DFT results

When Rb$_2$Mn$_3$Te$_4$ (Ibam, No. 72) (temperature: 300) is calculated with Boltzmann equation in r2SCAN+rVV10, the mean phonon Γ/ω (r2SCAN+vdW, 300 K) is 2.0 % and the relative coherence contribution to the lattice thermal conductivity at 300 K (dispersion-corrected r2SCAN) is 11 %.
We ran Boltzmann equation in r2SCAN+rVV10 on VSbO$_3$ (R-3, No. 148) (temperature: 300) and found that its mean phonon Γ/ω (r2SCAN+vdW, 300 K) is 1.1 % and its coherence fraction κ$_C$/(κ$_P$ + κ$_C$) at 300 K from r2SCAN BTE calculations is 0.80 %.
When Rb$_2$Mn$_3$S$_4$ (Ibam, No. 72) (temperature: 300) is calculated with Boltzmann equation in r2SCAN+rVV10, the mean phonon Γ/ω (r2SCAN+vdW, 300 K) is 1.6 % and the relative coherence contribution to the lattice thermal conductivity at 300 K (dispersion-corrected r2SCAN) is 8.00 %.
We ran Boltzmann equation in r2SCAN+rVV10 on Ag3 Cs2 Dy1 Te4 (#62) (temperature: 300) and found that its mean phonon Γ/ω (r2SCAN+vdW, 300 K) is 19.6 %.
We ran Boltzmann equation in r2SCAN+rVV10 on Cs3Bi2Sb5 (P41) (temperature: 300) and found that its mean phonon Γ/ω (r2SCAN+vdW, 300 K) is 9.1 %.
We ran Boltzmann equation in r2SCAN+rVV10 on WSeS (P-6m2) (temperature: 300) and found that its mean phonon Γ/ω (r2SCAN+vdW, 300 K) is 0.2 % and its coherence fraction κ$_C$/(κ$_P$ + κ$_C$) at 300 K from r2SCAN BTE calculations is 0.00 %.
When Cs$_3$K$_7$Zn$_4$Sn$_4$Te$_{17}$ (R3m, No. 160) (temperature: 300) is calculated with Boltzmann equation in r2SCAN+rVV10, the mean phonon Γ/ω (r2SCAN+vdW, 300 K) is 10.7 %.
We ran Boltzmann equation in r2SCAN+rVV10 on CuCdMnPtO$_6$ (Pmma, No. 51) (temperature: 300) and found that its mean phonon Γ/ω (r2SCAN+vdW, 300 K) is 0.9 % and its coherence fraction κ$_C$/(κ$_P$ + κ$_C$) at 300 K from r2SCAN BTE calculations is 1.93 %.
When NiWSe2Cl2 (P3m1) (temperature: 300) is calculated with Boltzmann equation in r2SCAN+rVV10, the mean phonon Γ/ω (r2SCAN+vdW, 300 K) is 0.6 % and the coherence fraction κ$_C$/(κ$_P$ + κ$_C$) at 300 K from r2SCAN BTE calculations is 0.48 %.
We ran Boltzmann equation in r2SCAN+rVV10 on MnHfSi$_2$Se$_6$ (R3, No. 146) (temperature: 300) and found that its mean phonon Γ/ω (r2SCAN+vdW, 300 K) is 1.6 % and its coherence fraction κ$_C$/(κ$_P$ + κ$_C$) at 300 K from r2SCAN BTE calculations is 3.00 %.